At the r2SCAN+rVV10 level, RbNa5P2 in Immm, orthorhombic shows an average Bader charge of Rb of 0.73 e, an average Bader charge of Na of 0.75 e and an average Bader charge of P of -2.24 e.